DFT results

Calculations on a substitutional manganese impurity in diamond cubic elemental silicon (charge -2, spin 5/2, about Td symmetry, nucleus: Si with 4 Si at 2.33 to 2.36 Å, 3.87 Å from the atom with the most spin, mean of 12 alike) with PBEsol on HSE06 geometries (remark: rough, as it's sensitive to the k-mesh; the isotropic part lacks core polarization) yield an isotropic hyperfine constant a(²⁹Si) of -4.03 MHz and an axial component b of the ²⁹Si hyperfine tensor (A∥ = a + 2b) of -0.30 MHz.